We ran r²SCAN, for the best-conducting or the mean polarisation on Hf4CN3 [R-3m] (remark: above a zero of ε1 at 2.91 eV that is too damped to count) and found that its lowest plasmon energy for the most conductive or the average polarisation is 19.32 eV. We ran r²SCAN, for the best-conducting or the mean polarisation on LaMnPN [P4/nmm] (remark: above a zero of ε1 at 1.06 eV that is too damped to count) and found that its lowest plasmon energy for the most conductive or the average polarisation is 14.05 eV.